First-principles data

## monoclinic K<sub>2</sub>Pd<sub>2</sub>PtTe<sub>4</sub> (#12)
LDA results
remark: doubtful: it relaxed to a cell whose proportions differ from the given one's by over 8%
E<sub>mix</sub> (ref. K<sub>2</sub>Pt<sub>3</sub>Te<sub>4</sub> and K<sub>2</sub>Pd<sub>3</sub>Te<sub>4</sub>, both Fmmm): 0.950 meV atom⁻¹